Computed values

Task: estimate the LAK on r2SCAN geometries result for a Ga atom (bonded to 5 O; 3.48 Å from the defect) at an O vacancy holding one H (charge -1; as H on metal; the missing O was bonded to 1 In and 3 Ga; nearest metals Ga at 1.7 Å, Ga at 1.9 Å, Ga at 2.2 Å, In at 2.5 Å and Ga at 3.4 Å) in amorphous In-Ga oxide (In:Ga = 1:2) (remark: such values missed their lab check; a learned potential made the glass; it may ionize in a larger cell; metals trap two of the electrons, and in HSE06 such forms are almost never as stable as charge +1).
Answer: quadrupole coupling C_Q of ⁷¹Ga 20.0 MHz

Task: estimate the HSE06 on r2SCAN geometries result for a Ga atom (neighbours O at 1.89, 1.94, 1.97 and 2.04 Å; H at 1.58 Å; nearest metal Ga at 2.96 Å; 1.58 Å from the defect) at interstitial H (charge -1; as H on metal; nearest metals Ga at 1.6 Å, Ga at 1.9 Å, Ga at 2.6 Å, Ga at 2.9 Å and Ga at 3.0 Å) in amorphous ternary oxide containing indium and gallium in a mole ratio of 1 to 5 (remark: such values missed their lab check; a learned potential made the glass; usually not the lowest form at this charge).
Answer: quadrupole coupling C_Q of ⁷¹Ga -22.8 MHz and field-gradient asymmetry η 0.70

Q: What does HSE06 on r2SCAN geometries give for a Ga atom (bonded to 5 O at 1.85 to 2.25 Å) in amorphous ternary oxide containing gallium and zinc in a mole ratio of 5 to 1 (undefected host, quenched structure no. 5) (remark: such values missed their lab check; a learned potential made the glass; the sign means little, as η is near 1)?
A: The quadrupole coupling C_Q of ⁷¹Ga is 20.6 MHz.

Q: What does r2SCAN give for a Ga atom (bonded to 4 O; 3.86 Å from the defect) at interstitial H (charge -1; as a hydroxyl; nearest metals Ga at 2.4 Å, Ga at 2.5 Å, Ga at 2.6 Å, Ga at 3.0 Å and In at 3.1 Å) in amorphous indium gallium zinc oxide with an atomic ratio of In:Ga:Zn = 1:4:1 (remark: such values missed their lab check; a learned potential made the glass; metals trap two of the electrons, and in HSE06 such forms are almost never as stable as charge +1)?
A: The quadrupole coupling C_Q of ⁷¹Ga is 6.7 MHz and the field-gradient asymmetry η is 0.10.

Task: estimate the HSE06 on r2SCAN geometries result for a Ga atom (bonded to 4 O at 1.80 to 1.95 Å) in amorphous ternary oxide containing gallium and zinc in a mole ratio of 2 to 1 (undefected host, quenched structure no. 7) (remark: such values missed their lab check; a learned potential made the glass).
Answer: quadrupole coupling C_Q of ⁷¹Ga 21.8 MHz